Calculated properties

Calculations on a surface Hf atom (bonded to 4 F and O, and to 2 N of the adsorbate; 0.4 Å above the adsorbate-free surface's top heavy atom) beside intact adsorbed Ta(NMe2)5 on fluorinated ($\bar{1}$11) face of monoclinic-phase HfO$_2$ carrying 18.3 fluorine atoms per square nanometer (areal coverage of 0.76 per square nanometer) with r2SCAN on r2SCAN+rVV10 geometries (remark: the surface is metastable, as it has a lower form; a bond of the surface opens) yield an initial-state Bader charge of Hf (no core hole) of 2.69 e and a Q$_{Bader}$ of Hf (final state, incl. core-hole charge) of 2.82 e.